Crystal, Space group, Case, Method, Remark, Result
In4Ga2PAs5, Pmm2, "neutral In vacancy (site 3 of 4), 24-atom cell, from the pure elements", DFT-LDA, doubtful: it includes the strain energy of another functional's geometry, defect formation energy 3.66 eV
In4AuSb (11-20), "R-3m, No. 166", 4.6 Å film, HSE12s, doubtful, work function 4.23 eV